Calculated properties

CoLaC [#131] by r²SCAN => net spin moment 0.00 μ_B/atom
tantalum(IV) oxide [#225] by r²SCAN => density ρ 11.44 g/cm^3, formation energy with respect to competing phases 297 meV atom⁻¹, cohesive energy (E_coh) 7.14 eV atom⁻¹, total density of states (TDOS) at EF 0.47 per eV per atom; vs expt.: TaO2 (phase not stated): density 10 g/cm³ (tetragonal)
Mo2SnO7 [#65] by r2SCAN+rVV10 => ΔHf -1.86 eV atom⁻¹
Ni3Ba6O10 [#71] by r²SCAN => oxygen p-band centre (occupied states only) -2.24 eV
MgFeTe2 [P-3m1] by r²SCAN => modulus of elasticity in shear 23 GPa, Young's modulus 61 GPa
AlScNiS4 [#13] by HSE06+D3 => ΔHf -1.46 eV atom⁻¹
Ru2SrTe5 [#14] by r²SCAN => ΔHf -0.74 eV atom⁻¹
Bi4Rh [#230] by r2SCAN+rVV10 => bulk modulus B 46 GPa